| Crystal | Symmetry | Case | Functional | Remark | Result |
|---|---|---|---|---|---|
| LiAuP2 | C2/m, No. 12 | - | PET-MAD-S 1.6 (machine-learned potential) | - | formation energy per atom -0.39 eV per atom |
| Ti6W3NiPd2 | Immm, No. 71 | - | optPBE-vdW | doubtful: it includes the strain energy of another functional's geometry | energy of mixing ΔE_mix (reference states: Ti2WNi and Ti2WPd, both in space group Fm-3m) 1.123 meV atom⁻¹ |
| GaAlB2N4 | Amm2 | -0.75% biaxial strain in the (001) plane | DFT-PBEsol | without LO-TO splitting | ω_max(Γ) 949 cm-1 |
| LaAlCO | P63mc, No. 186 | - | DFT (r2SCAN) | - | hole effective mass mh* harmonically averaged over directions 1.483 m0 |